{"compound": "alpha-cristobalite SiO2 (101) surface carrying 4.9 × 10¹⁴ single silanols/cm²", "system": "band of the symmetric C-H stretch of CH3 bonded to N (one mode per cell) at the reacting site after the step O-HfCl3* + MeNH2 → O-HfCl2(NHMe)* + HCl (earlier: HfCl4 binds at O-H and loses Cl as HCl), simulation cell of 1.6 nm²", "method": "DFT-PBEsol", "remark": "such values missed their lab check in r2SCAN+rVV10; another conformer than in r2SCAN+rVV10; the product may have lower forms", "harmonic wavenumber [cm-1]": 2938}